Computed values

Crystal; Symmetry; System; Theory; Remark; Result
Pt2IrLa3; C2/m; Pt-site Ag (AgPt) (site 2 of 2), 1 in 12; DFT-r2SCAN; -; D(E) averaged from about 0.4 eV below to about 0.4 eV above EF 0.605 states/eV per atom
ordered LiBr0.5I0.5; Cm; (010) surface, 4.3 Å film; DFT (LDA); doubtful: it includes the strain energy of another functional's geometry; surface energy per unit area 0.23 J/m2
AlCr3Mn2S8; R-3m; neutral Mn-site vacancy (VMn), 28-atom cell, from the pure elements; DFT-HSE06; doubtful: it includes the strain energy of another functional's geometry; E_form 4.73 eV
ordered Ge3.5Si3.5C; Cm; neutral native Si interstitial (Si_i), 32-atom cell, from the pure elements; DFT-PBEsol; doubtful: it relaxed to a cell whose proportions differ from the given one's by over 8%; E_form 1.28 eV
CsKS; Pnma; -; DFT-HSE06; doubtful: it includes the strain energy of another functional's geometry; enthalpy of formation -1.11 eV atom⁻¹
InMgSiN3; Cc; -; DFT-PBEsol; -; "hole effective mass (harmonic mean over directions) 1.142 m_0; G_Hill 83.46 GPa; E_Hill 213.7 GPa; highest Gamma-point phonon wavenumber of the calculated cell 864.2 1/cm; isotropic Poisson ratio (VRH) 0.280; longitudinal sound velocity vl (polycrystalline) 7.549 km/s"
KNa2PO3S; Cm; neutral S-on-P antisite, 32-atom cell; MS-B86bl; -; "total spin moment ms of the cell 1 Bohr magnetons; maximum site-projected spin moment 0.351 Bohr magnetons"
Y2La2O; P4/mmm; neutral Y-on-La antisite (YLa), 30-atom cell, from the pure elements; DFT-r2SCAN; -; E_form 0.26 eV